crystal; symmetry; functional; remark; result
pyrochlore Mn2In2O7; -; r2SCAN+U; -; "largest local moment 2.68 Bohr magnetons; magnetisation μ0M 0.61 T; FM stabilisation energy against the most favourable competing order 13 meV per magnetic atom"
Ca7Zr4ReO16; P1, no. 1; r2SCAN meta-GGA; the magnetic order is undecided; "largest local moment 1.40 Bohr magnetons; magnetisation μ0M 0.09 T; FM stabilisation energy against the most favourable competing order -3 meV per magnetic atom"
Pb16Zr15WO48; P1, no. 1; r2SCAN meta-GGA; -; "largest local moment 0.78 Bohr magnetons; magnetisation μ0M 0.00 T; FM stabilisation energy against the most favourable competing order -1 meV per magnetic atom"
RuNbO4; I41md, no. 109; r2SCAN meta-GGA; -; "largest local moment 0.59 Bohr magnetons; magnetisation μ0M 0.17 T; absolute value of the spin polarization at EF 100 %; FM stabilisation energy against the most favourable competing order 4 meV per magnetic atom"
MgV2Ga4; I4/mmm, no. 139; r2SCAN meta-GGA; -; "largest local moment 1.85 Bohr magnetons; magnetisation μ0M 0.00 T; absolute value of the spin polarization at EF 0.00 %; FM stabilisation energy against the most favourable competing order -218 meV per magnetic atom"
BaHf7AsO16; P1; r2SCAN0; the magnetic order is undecided; "largest local moment 0.15 Bohr magnetons; magnetisation μ0M 0.04 T; FM stabilisation energy against the most favourable competing order 0.0 meV per magnetic atom"
HoFeC2; Amm2, no. 38; r2SCAN meta-GGA; 4f moments left out; "largest local moment 1.66 Bohr magnetons; magnetisation μ0M 0.00 T; absolute value of the spin polarization at EF 0.00 %; FM stabilisation energy against the most favourable competing order -17 meV per magnetic atom"
Ba2BiIrO6; R-3, no. 148; r2SCAN+rVV10; -; "largest local moment 0.85 Bohr magnetons; magnetisation μ0M 0.00 T; FM stabilisation energy against the most favourable competing order -3 meV per magnetic atom"
Co8AlO4(PO4)3F4; P1; r2SCAN+U; -; "largest local moment 2.94 Bohr magnetons; magnetisation μ0M 0.00 T; FM stabilisation energy against the most favourable competing order -23 meV per magnetic atom"
Eu3CdO; Pm-3m; r2SCAN meta-GGA; -; "largest local moment 6.75 Bohr magnetons; magnetisation μ0M 2.05 T; absolute value of the spin polarization at EF 51 %; FM stabilisation energy against the most favourable competing order 20 meV per magnetic atom"
Mn3Ni; P63/mmc, no. 194; r2SCAN meta-GGA; -; "largest local moment 3.70 Bohr magnetons; magnetisation μ0M 0.80 T; absolute value of the spin polarization at EF 39 %; FM stabilisation energy against the most favourable competing order -199 meV per magnetic atom"
La2YNi; Pnma, no. 62; r2SCAN meta-GGA; the magnetic order is undecided; "largest local moment 0.03 Bohr magnetons; magnetisation μ0M 0.03 T; absolute value of the spin polarization at EF 4 %"